DFT results

Within RPBE at r2SCAN's lattice, a nearest-neighbor Ta_Hf–N_O pair in ordered Hf0.5Zr0.5O2 (Pc) (polar orthorhombic phase, Hf and Zr in alternate (001) planes, charge 0, at a 4-fold site of O, C1 symmetry) is found to have a bond length N-Ta (at the defect) of 1.991 Å.